DFT results

Q: What does r2SCAN give for Si13C14P(02-21) surface (#146)?
A: The surface energy is 3.33 J/m2.

Q: What does r2SCAN+rVV10 give for Ag2HgGeS4(110) surface (#82)?
A: The surface energy is 0.48 J/m2.